First-principles data

The reaction Zr-O + H2 → Zr-H + H-O of one molecule with one Zr-O bond in amorphous Zr2Al2O7 (at one 2.17 Å bond picked as typical, with the attacked Zr bonded to 7 O, and the leaving O to 1 Al and 2 Zr at angles of 97° and 107° to the bond) was studied in rev-vdW-DF2 on r2SCAN+rVV10 geometries (remark: barely checked against measurements; a learned potential made the glass; other bonds change too; probably about 0.2 eV too low, to judge by coupled cluster on molecules; the search is unsure in glasses with a metal; the attacked bond doesn't fully break), where its transition-state energy (relative to the free gas and the empty glass) equals 2.31 eV and its activation barrier (from the molecule's lowest state beside the bond) equals 1.71 eV.

Within r2SCAN on r2SCAN+rVV10 geometries, the reaction Ge-Se + NH3 → Ge-NH2 + H-Se of one molecule with one Ge-Se bond in amorphous phase of GeSe (for a single 2.43 Å bond selected for its low transition-state energy, attacked Ge coordinated by 2 Se and 2 Ge, leaving Se by 2 Ge, Ge–Se–Ge angle 94°) (remark: barely checked against measurements; a learned potential made the glass; probably about 0.2 eV too low, to judge by coupled cluster on molecules; the highest of 2 saddles) is found to have a transition-state energy (relative to the free gas and the empty glass) of 1.30 eV and an activation barrier (from the molecule's lowest state beside the bond) of 1.40 eV.

Within r2SCAN on r2SCAN+rVV10 geometries, the reaction Al-O + NH3 → Al-NH2 + H-O of one molecule with one Al-O bond in amorphous phase of Al2SiO5 (one representative scissile bond (1.8 Å), attacked Al centre bound to 4 O, leaving-group O bound to 1 Si and 2 Al at 92° and 138° to the scissile bond) (remark: barely checked against measurements; a learned potential made the glass; other bonds change too; probably about 0.2 eV too low, to judge by coupled cluster on molecules; the search is unsure in glasses with a metal) is found to have a transition-state energy (relative to the free gas and the empty glass) of 3.00 eV and an activation barrier (from the molecule's lowest state beside the bond) of 2.85 eV.

Within RPBE//r2SCAN+rVV10, the reaction PH3(g) → PH2* + H* (dissociative adsorption; PH2 goes to the In atom and H to the As atom) at two bonded surface atoms (bare In and bare As) on clean GaAs(110) (1.35 nm² cell) (remark: r2SCAN+rVV10 missed its lab check on barriers) is found to have a transition-state energy (relative to the separated reactants) of 1.27 eV and a reverse barrier of 1.21 eV.

The reaction B-O + H2 → B-H + H-O of one molecule with one B-O bond in borosilicate glass with an atomic ratio B:Si = 4:15 (modeled as Si30B8O72) (one reaction site chosen for a low transition state: 1.37 Å bond, attacked B 3-fold coordinated by O, leaving O linked to 1 B and 1 Si at 124° from the bond) was studied in rev-vdW-DF2 on r2SCAN+rVV10 geometries (remark: barely checked against measurements; the glass is a bond-switching model; probably about 0.2 eV too low, to judge by coupled cluster on molecules), where its transition-state energy (relative to the free gas and the empty glass) equals 1.76 eV and its activation barrier (from the molecule's lowest state beside the bond) equals 1.80 eV.

The reaction B-O + CH3OH → B-OCH3 + H-O of one molecule with one B-O bond in BPSG with an atomic ratio B:P:Si = 3:2:14 (modeled as Si28B6P4O75) (single representative site, bond length 1.35 Å, bond angle 149° at the leaving O, nearest neighbors 3 O for the attacked B and 1 B and 1 Si for the leaving O) was studied in rev-vdW-DF2 on r2SCAN+rVV10 geometries (remark: barely checked against measurements; the glass is a bond-switching model; probably about 0.2 eV too low, to judge by coupled cluster on molecules; the attacked bond doesn't fully break; the energy may include a settling of the glass), where its transition-state energy (relative to the free gas and the empty glass) equals 1.33 eV.

The reaction O-H* + SiH2(NHtBu)2 → O-SiH2(NHtBu)* + tBuNH2 (first ligand exchange) on hydroxylated monoclinic HfO2(-111), with 2.3 terminal OH and 2.3 bridging OH per nm² (1.31 nm² cell) was studied in r2SCAN+rVV10 (remark: this method missed its lab check on barriers; the saddle may be that of another motion), where its transition-state energy (relative to the separated reactants) equals -1.02 eV and its reverse barrier (from an intermediate) equals 0.19 eV.

The reaction B-C + CH3OH → B-OCH3 + H-C of one molecule with one B-C bond in Si28B24N54C8H10 model of amorphous SiBCN with 8 at.% hydrogen (local environment of one bond selected as typical: 1.55 Å long, 2 N and 1 C on the attacked B, 2 B and 2 Si on the outgoing C, whose other bonds lie at 99°, 111° and 118° to it) was studied in rev-vdW-DF2 on r2SCAN+rVV10 geometries (remark: barely checked against measurements; the glass is a bond-switching model; this glass's gap and easiest reactions may be those of defects; probably about 0.2 eV too low, to judge by coupled cluster on molecules), where its transition-state energy (relative to the free gas and the empty glass) equals 1.68 eV and its activation barrier (from the molecule's lowest state beside the bond) equals 2.39 eV.

The reaction NH3(g) → NH2* + H* (dissociative adsorption; NH2 goes to the Ga atom and H to the N atom) at two bonded surface atoms (bare Ga and bare N) on clean GaN(10-10) surface with one substitutional silicon atom at the nearest like top-layer site not directly bonded to the reacting site (1.32 nm² surface cell) was studied in r2SCAN+rVV10 (remark: this method missed its lab check on barriers), where its transition-state energy (relative to the separated reactants) equals -0.87 eV and its reverse barrier equals 1.24 eV.

Within r2SCAN on r2SCAN+rVV10 geometries, the reaction Si-O + H2S → Si-SH + H-O of one molecule with one Si-O bond in Si27C18O45H54 model of porous organosilicate glass (SiCOH) with two methyls for every three silicon atoms (single 1.61 Å bond picked for low TS energy, attacked Si 4-fold coordinated by O, leaving O 2-fold coordinated by Si, bond angle at that O 146°) (remark: barely checked against measurements; the glass is a bond-switching model; probably about 0.2 eV too low, to judge by coupled cluster on molecules) is found to have a transition-state energy (relative to the free gas and the empty glass) of 1.68 eV and an activation barrier (from the molecule's lowest state beside the bond) of 1.86 eV.

The reaction Si-O + HCl → Si-Cl + H-O of one molecule with one Si-O bond in amorphous HfSiO4 (lowest found in a search over such bonds) was studied in PBE0-D3(BJ) on r2SCAN+rVV10 geometries (remark: barely checked against measurements; a learned potential made the glass; probably about 0.2 eV too low, to judge by coupled cluster on molecules; the search is unsure in glasses with a metal; the molecule may have easier ways to react; may be too high, as the bonds picked for it gave no value; the attacked bond doesn't fully break), where its transition-state energy (relative to the free gas and the empty glass) equals 1.76 eV.

The reaction Sr-O + H2 → Sr-H + H-O of one molecule with one Sr-O bond in amorphous phase of SrTiO3 (for cleavage of one typical Sr–O bond of length 2.36 Å, Sr center bound to 8 O, departing O bound to 1 Ti and 3 Sr, angles at O of 102°, 110° and 118° to the bond) was studied in r2SCAN+rVV10 (remark: barely checked against measurements; a learned potential made the glass; other bonds change too; probably about 0.2 eV too low, to judge by coupled cluster on molecules; the search is unsure in glasses with a metal; reducing the cations instead may be far more favourable; the attacked bond doesn't fully break), where its transition-state energy (relative to the free gas and the empty glass) equals 1.71 eV.